Simulation summary

Within GGA-PBEsol, MnHgNa2Cl6 (R3) (↑↓↑↓ spin stacking of (10-10) planes) is found to have a largest spin moment on one atom of 4.320 μB and an energy relative to the ferromagnetic start of -28.63 meV per Mn atom. C20H20AsF6O4S12 (P-1) (4 GPa) was studied in HSE06+D3(BJ), where its density of states within about 0.4 eV of the Fermi level equals 0.052 states/eV per atom. TiMnLaSi2 (I-4m2) was studied in GGA-PBEsol, where its volume equals 17.9 Å³/atom. Within HSE, ZrPbS3 (Pm-3m) is found to have a calculated smallest direct gap of 1.659 eV and a median energy of the optical transitions of 3.843 eV. Within MGGAC, Al4CO4 (Cmc2_1) ([010]–[100] shear strain: +6.75%) is found to have an onset of strong absorption (10 per μm) of 5.904 eV, a reflectance at 589 nm of 7.534 %, a refractive index at 589 nm of 1.757, an extinction coefficient at 589 nm of 0.000, a refractive index at 193 nm of 2.200 and an extinction coefficient at 193 nm of 0.259. As measured, unstrained Al4CO4 (orthorhombic) has a refractive index of 1.985 (at 589 nm, least principal value). Cu2MgSiSSe3 (P1) (P1 ordered phase, 50% dissimilar pairs) was studied in GGA-PBEsol, where its electron effective mass equals 0.13 m_e. Rb2FeO4 (Cmcm) (no spin) was studied in GGA-PBEsol, where its volume equals 19.4 Å³/atom. Within GGA-PBEsol, BaLaFeHfO6 (I-4) (remark: not the ground state) is found to have a magnetic moment of 0.50 μB/atom. Within MS-B86bl, YbMn2Pb2 (I4/mmm) (remark: not the ground state; doubtful: it relaxed to a cell whose proportions differ from the given one's by over 8%; 4f moments left out) is found to have a magnetic moment of 1.63 μB/atom. Within GGA-PBEsol, Al2Ba3Se6 (I4/mmm) is found to have a density of states within about 0.4 eV of the Fermi level of 0.134 states/eV per atom. Pt4PdCo7 (P-1) was studied in EAM (force field), where its bulk modulus equals 216 GPa. Within GGA-PBEsol, Al4NP2Sb (Pm) is found to have a formation energy of -0.38 eV/atom. Within r²SCAN, Fe6CoCr (I4/mmm) (remark: doubtful) is found to have a Poisson's ratio (Hill average) of 0.280, a longitudinal speed of sound in a polycrystal of 5.771 km/s, a transverse speed of sound in a polycrystal of 3.191 km/s and an elastic Debye temperature of 464.9 K. Within r2SCAN+rVV10, ordered MoS0.5Se1.5 (Pmn2_1) is found to have a volume of 20.6 Å³/atom. Within GGA-PBEsol, Sn3AgAu4La2 (P-4m2) is found to have a density of 10.97 g/cm³, a mean distance to the nearest neighbour of 2.818 Å, a lattice constant a of 4.536 Å, a lattice constant c of 11.25 Å and a mean distance from the La site to its 16 nearest neighbours of 3.537 Å. A two-dimensional (2D) nanosheet of AmOBr (+1.5% in-plane biaxial strain) was studied in r²SCAN, where its largest spin moment on one atom equals 5.439 μB, its energy relative to the unstrained cell equals 4.292 meV/atom and its mean in-plane stress, positive in tension equals 1.758 N/m.